Relaxed structures from a DFT study of AlF2I adsorbed on Al-terminated NiAl(100)

They can include metastable forms and reference structures, such as a clean host or a free molecule. Learned potentials proposed many of the starting structures, and made any amorphous part.

A slab (Al49F2INi36), relaxed in rev-vdW-DF2 with the first 48 atoms held:
88
Lattice="10.3862 0 0 -3.9947 9.5872 0 0 0 27.5" pbc="T T F"
Al 1.997 0.4 6
Al 5.992 1.198 6
Al -0.399 1.997 6
Al 3.595 2.796 6
Al 7.59 3.595 6
Al 1.198 4.394 6
Al 5.193 5.193 6
Al -1.198 5.992 6
Al 2.796 6.791 6
Al 6.791 7.59 6
Al 0.399 8.389 6
Al 4.394 9.188 6
Ni 0 0 7.44
Ni 3.995 0.799 7.44
Ni 7.989 1.598 7.44
Ni 1.598 2.397 7.44
Ni 5.593 3.196 7.44
Ni -0.799 3.995 7.44
Ni 3.196 4.794 7.44
Ni 7.19 5.593 7.44
Ni 0.799 6.392 7.44
Ni 4.794 7.19 7.44
Ni -1.598 7.989 7.44
Ni 2.397 8.788 7.44
Al 1.997 0.4 8.881
Al 5.992 1.198 8.881
Al -0.399 1.997 8.881
Al 3.595 2.796 8.881
Al 7.59 3.595 8.881
Al 1.198 4.394 8.881
Al 5.193 5.193 8.881
Al -1.198 5.992 8.881
Al 2.796 6.791 8.881
Al 6.791 7.59 8.881
Al 0.399 8.389 8.881
Al 4.394 9.188 8.881
Ni 0 0 10.321
Ni 3.995 0.799 10.321
Ni 7.989 1.598 10.321
Ni 1.598 2.397 10.321
Ni 5.593 3.196 10.321
Ni -0.799 3.995 10.321
Ni 3.196 4.794 10.321
Ni 7.19 5.593 10.321
Ni 0.799 6.392 10.321
Ni 4.794 7.19 10.321
Ni -1.598 7.989 10.321
Ni 2.397 8.788 10.321
Al 2.811 6.79 11.75
Al 0.405 8.394 11.746
Al 1.984 0.39 11.765
Al 5.99 1.214 11.759
Al -0.398 1.99 11.782
Al 3.608 2.802 11.774
Al 7.574 3.598 11.773
Al 1.194 4.389 11.751
Al 5.2 5.206 11.792
Al -1.211 5.981 11.761
Al 6.79 7.576 11.788
Al 4.398 9.193 11.76
Ni 3.969 0.782 13.206
Ni 1.604 2.402 13.228
Ni -0.826 3.97 13.234
Ni 3.173 4.797 13.222
Ni 0.812 6.397 13.153
Ni -1.563 7.971 13.219
Ni 2.416 8.783 13.231
Ni 8.003 1.609 13.273
Ni 5.596 3.243 13.341
Ni 7.217 5.552 13.338
Ni 4.767 7.245 13.285
Ni 6.366 9.574 13.299
Al 5.946 1.18 14.526
Al 2.013 0.374 14.602
Al 3.571 2.792 14.616
Al 1.177 4.415 14.592
Al 5.147 5.254 14.626
Al -1.127 5.997 14.594
Al 2.754 6.776 14.593
Al 6.826 7.576 14.611
Al 0.423 8.376 14.598
Al -0.305 1.995 14.681
Al 7.598 3.571 14.674
Al 4.367 9.214 14.656
F 7.736 3.366 16.51
Al 9.181 2.305 17.019
I 3.993 9.403 17.368
F -0.827 2.832 18.552

A slab (Al49F2INi36), relaxed in rev-vdW-DF2 with the first 48 atoms held:
88
Lattice="10.3862 0 0 -3.9947 9.5872 0 0 0 27.5" pbc="T T F"
Al 1.997 0.4 6
Al 5.992 1.198 6
Al -0.399 1.997 6
Al 3.595 2.796 6
Al 7.59 3.595 6
Al 1.198 4.394 6
Al 5.193 5.193 6
Al -1.198 5.992 6
Al 2.796 6.791 6
Al 6.791 7.59 6
Al 0.399 8.389 6
Al 4.394 9.188 6
Ni 0 0 7.44
Ni 3.995 0.799 7.44
Ni 7.989 1.598 7.44
Ni 1.598 2.397 7.44
Ni 5.593 3.196 7.44
Ni -0.799 3.995 7.44
Ni 3.196 4.794 7.44
Ni 7.19 5.593 7.44
Ni 0.799 6.392 7.44
Ni 4.794 7.19 7.44
Ni -1.598 7.989 7.44
Ni 2.397 8.788 7.44
Al 1.997 0.4 8.881
Al 5.992 1.198 8.881
Al -0.399 1.997 8.881
Al 3.595 2.796 8.881
Al 7.59 3.595 8.881
Al 1.198 4.394 8.881
Al 5.193 5.193 8.881
Al -1.198 5.992 8.881
Al 2.796 6.791 8.881
Al 6.791 7.59 8.881
Al 0.399 8.389 8.881
Al 4.394 9.188 8.881
Ni 0 0 10.321
Ni 3.995 0.799 10.321
Ni 7.989 1.598 10.321
Ni 1.598 2.397 10.321
Ni 5.593 3.196 10.321
Ni -0.799 3.995 10.321
Ni 3.196 4.794 10.321
Ni 7.19 5.593 10.321
Ni 0.799 6.392 10.321
Ni 4.794 7.19 10.321
Ni -1.598 7.989 10.321
Ni 2.397 8.788 10.321
Al 5.999 1.205 11.732
Al 4.407 9.203 11.744
Al 1.991 0.39 11.767
Al -0.396 2.019 11.806
Al 3.581 2.796 11.757
Al 7.612 3.607 11.766
Al 1.181 4.389 11.783
Al 5.2 5.207 11.755
Al -1.196 5.981 11.793
Al 2.78 6.779 11.752
Al 6.803 7.589 11.773
Al 0.387 8.36 11.757
Ni 2.411 8.794 13.142
Ni 4.007 0.765 13.153
Ni 7.993 1.611 13.244
Ni 5.582 3.202 13.189
Ni 3.226 4.801 13.236
Ni 4.763 7.229 13.185
Ni -3.987 9.581 13.236
Ni 1.584 2.393 13.284
Ni 7.192 5.597 13.295
Ni 0.774 6.363 13.314
Ni -1.6 7.993 13.321
Ni -0.774 3.991 13.483
Al 5.976 1.162 14.541
Al 2.04 0.41 14.623
Al 3.654 2.744 14.575
Al 7.478 3.562 14.582
Al 1.36 4.404 14.615
Al 5.162 5.228 14.593
Al 2.804 6.847 14.579
Al 6.73 7.604 14.61
Al 0.452 8.416 14.59
Al 4.362 9.193 14.6
Al -0.398 1.862 14.743
Al -1.229 6.052 14.663
Al -0.68 3.758 16.424
F 1.098 4.337 16.45
F -1.062 5.608 16.452
I 7.083 3.521 17.345

A slab (Al49F2INi36), relaxed in rev-vdW-DF2 with the first 48 atoms held:
88
Lattice="10.3862 0 0 -3.9947 9.5872 0 0 0 27.5" pbc="T T F"
Al 1.997 0.4 6
Al 5.992 1.198 6
Al -0.399 1.997 6
Al 3.595 2.796 6
Al 7.59 3.595 6
Al 1.198 4.394 6
Al 5.193 5.193 6
Al -1.198 5.992 6
Al 2.796 6.791 6
Al 6.791 7.59 6
Al 0.399 8.389 6
Al 4.394 9.188 6
Ni 0 0 7.44
Ni 3.995 0.799 7.44
Ni 7.989 1.598 7.44
Ni 1.598 2.397 7.44
Ni 5.593 3.196 7.44
Ni -0.799 3.995 7.44
Ni 3.196 4.794 7.44
Ni 7.19 5.593 7.44
Ni 0.799 6.392 7.44
Ni 4.794 7.19 7.44
Ni -1.598 7.989 7.44
Ni 2.397 8.788 7.44
Al 1.997 0.4 8.881
Al 5.992 1.198 8.881
Al -0.399 1.997 8.881
Al 3.595 2.796 8.881
Al 7.59 3.595 8.881
Al 1.198 4.394 8.881
Al 5.193 5.193 8.881
Al -1.198 5.992 8.881
Al 2.796 6.791 8.881
Al 6.791 7.59 8.881
Al 0.399 8.389 8.881
Al 4.394 9.188 8.881
Ni 0 0 10.321
Ni 3.995 0.799 10.321
Ni 7.989 1.598 10.321
Ni 1.598 2.397 10.321
Ni 5.593 3.196 10.321
Ni -0.799 3.995 10.321
Ni 3.196 4.794 10.321
Ni 7.19 5.593 10.321
Ni 0.799 6.392 10.321
Ni 4.794 7.19 10.321
Ni -1.598 7.989 10.321
Ni 2.397 8.788 10.321
Al 1.983 0.417 11.763
Al 5.979 1.184 11.764
Al -0.401 1.991 11.786
Al 3.589 2.777 11.763
Al 7.598 3.613 11.763
Al 1.207 4.372 11.764
Al 5.209 5.207 11.763
Al -1.199 5.996 11.77
Al 2.82 6.792 11.765
Al 6.769 7.597 11.763
Al 0.396 8.388 11.771
Al 4.399 9.192 11.787
Ni 7.93 1.637 13.234
Ni 5.605 3.188 13.187
Ni 3.227 4.773 13.189
Ni 0.819 6.379 13.16
Ni -1.644 8.02 13.198
Ni 3.968 0.743 13.279
Ni 1.591 2.406 13.326
Ni -0.786 4.002 13.251
Ni 7.232 5.639 13.279
Ni 4.783 7.193 13.327
Ni 2.394 8.773 13.254
Ni -3.971 9.572 13.331
Al 2.01 0.44 14.633
Al 5.952 1.194 14.606
Al -0.453 2.007 14.61
Al 3.636 2.81 14.584
Al 7.58 3.634 14.605
Al 1.23 4.423 14.621
Al 5.196 5.15 14.584
Al 2.782 6.75 14.621
Al 6.76 7.564 14.634
Al 4.365 9.233 14.61
Al -1.109 5.999 14.653
Al 0.426 8.303 14.657
F 2.163 0.073 16.427
F 7.165 7.562 16.426
Al -1.389 7.859 16.713
I -0.947 7.556 19.152
